First-principles data

* Hf5Ru3 (P4/mmm, no. 123): PET-OMAD-S (machine-learned potential) lowest optical phonon at the zone centre (negative if imaginary) 49.07 cm⁻¹
* CTe2 (Pbcn, no. 60), at 1 gigapascals: r²SCAN+D3(BJ) lowest optical phonon at the zone centre (negative if imaginary) 10.91 cm⁻¹
* CoTiCl6 (R-3, no. 148): SevenNet-l3i5 (machine-learned potential) lowest optical phonon at the zone centre (negative if imaginary) 76.52 cm⁻¹
* PdNi3Sn3 (Cm, no. 8): PET-OMat-S (machine-learned potential) lowest optical phonon at the zone centre (negative if imaginary) 61.32 cm⁻¹
* Ba2SrPbTe4 (P2/m, no. 10): PET-OMat-S (machine-learned potential) lowest optical phonon at the zone centre (negative if imaginary) 33.41 cm⁻¹
* wurtzite ZnS, (11-20) biaxial strain, ε = -3%: DFT-PBEsol lowest optical phonon at the zone centre (negative if imaginary) 62.08 cm⁻¹
* C5H12Cl2N4OZn (P-1, no. 2), at 6 gigapascals: r²SCAN+D3(BJ) lowest optical phonon at the zone centre (negative if imaginary) 44.17 cm⁻¹
* Al5P2AsSb2 (I-4m2, no. 119): PET-OMAD-S+D3(BJ) (machine-learned potential) lowest optical phonon at the zone centre (negative if imaginary) 50.87 cm⁻¹